HfP4O12 [Pbcn] / DFT (r2SCAN) / magnetization M 0.0 μB/atom
HfSiW [Pnma] / DFT (r2SCAN) / formation energy from the elements -0.7 eV/atom